Simulation summary

r²SCAN run on RbNaP₃ [Fmmm] finished: electron effective mass for density of states calculations = 0.72 m0, minimum directional electron effective mass = 0.22 m0, m*e along the heaviest axis = 1.69 m0, energy of the next band above the CBM at the same k-point, relative to the CBM = 0.88 eV, hole density-of-states effective mass = 0.664 m0, hole effective mass in the lightest direction = 0.456 m0
r²SCAN run on Tl₂HfCl₆ [Fm3̄m] finished: electron effective mass for density of states calculations = 5.311 m0, minimum directional electron effective mass = 2.333 m0, m*e along the heaviest axis = 2.333 m0, energy of the next band above the CBM at the same k-point, relative to the CBM = 0.00 eV, hole density-of-states effective mass = 8.899 m0, hole effective mass in the lightest direction = 1.906 m0